Calculated properties

Task: estimate the PBEsol ΔSCF on r2SCAN+rVV10 geometries result for a surface N atom (bonded to 2 Si, and to Si of the adsorbate; 0.2 Å below the adsorbate-free surface's top heavy atom) beside reacted SiH4 (split into SiH3 (on N and Si) and H (on Si)) on beta-Si3N4 (0001) (clean surface) (coverage 0.67 per nm²) (remark: its lab check passed, but had no case like this; the surface is metastable, as it has a lower form; other products may be lower).
Answer: N 1s core-level binding energy (CLBE, from the surface's pre-adsorption vacuum level, aligned to one measured peak) 403.73 eV and N 1s chemical shift referenced to the substrate's own N 1s line 0.92 eV

Task: estimate the HSE06 on r2SCAN+rVV10 geometries result for scandium and tantalum co-doped tetragonal-phase HfO2 (P42/nmc), at 6.25% and 6.25% of cation sites, respectively (stress-free, one quasi-random Hf28Sc2Ta2O64 cell) (remark: the same calculation in r2SCAN+rVV10 missed its lab check).
Answer: energy referenced to the polar Pca21 structure 71.3 meV per formula unit

Task: estimate the harmonic transition-state theory on optB88-vdW//rev-vdW-DF2 result for the reaction NH3* → NH2* + H* on Ru(0001) precovered with 5.9 NH per nm² (1.02 nm² cell) (remark: the same calculation in rev-vdW-DF2 missed its lab check on clean surfaces' barriers; any barrier to entering the layer is left out).
Answer: log10(reaction probability per collision from the gas) at 300 °C, site blocking by the layer ignored -4.1

Task: estimate the ωB97M-V//ωB97X-D3(BJ) result for the gas-phase dissociative electron attachment e⁻ + Si(NMe2)(OMe) → Si(NMe2) + OCH3⁻ (remark: not checked against measurements).
Answer: thermodynamic threshold energy at 0 K 3.14 eV

Task: estimate the PBEsol ΔSCF on r2SCAN+rVV10 geometries result for a surface Mo atom (bonded to 10 Mo, and to O and Mo of the adsorbate; level with the adsorbate-free surface's top heavy atom; one of 2 alike) beside reacted MoO2Cl2 (split into ClMo (on Mo), 2 × O (on Mo) and Cl (on Mo)) on bare Mo(110) surface (coverage 0.89 per nm²) (remark: its lab check passed, but had no case like this; other products may be lower).
Answer: Fermi-referenced Mo 3d5/2 XPS binding energy calibrated to a single measured peak 227.64 eV and Mo 3d5/2 chemical shift referenced to the substrate's own Mo 3d5/2 line -0.26 eV

Q: What does RPBE give for a regular Hf-O bond near the interface of amorphous HfO2 on amorphous InGa3Zn2O8 (3.0 Å into the amorphous HfO2 from interface 1, total charge 0, reaction: Hf-O + H2 → Hf-H + H-O) (remark: one path at one site in one model; not checked against measurements)?
A: The transition-state energy, ETS, with the bare neutral site and H2 in the gas phase as the energy zero is 2.14 eV.

Q: What does DFT (r2SCAN) give for Sn at the Cu(111)/C-terminated 3C-SiC(-1-1-1) coincidence interface (substituting on the most open Cu site, one solute atom per 0.72 nm², matched at 13:9 surface cells, rotated by 13.9°, SiC strained by -1.4% and -1.4%) (remark: not checked against measurements; an idealized interface, with no sites tried inside the SiC)?
A: The E_seg relative to a substitutional site in bulk Cu (negative if bound) is -0.03 eV.

Task: estimate the rev-vdW-DF2 result for the band of the Hf-Cl stretch of Cl bonded to Hf (one mode per cell) at the reacting site before the step (O)2HfCl2* + H2O → (O)2HfCl(OH)* + HCl (earlier: HfCl4 binds at O-H and loses Cl as HCl, then the grafted group loses Cl as HCl to another O-H) on OH-covered monoclinic HfO2(-111) (2.3 terminal OH nm⁻², 2.3 bridging OH nm⁻²) (1.3 nm² cell).
Answer: ⟨d⟩ of the stretching bonds 2.352 Å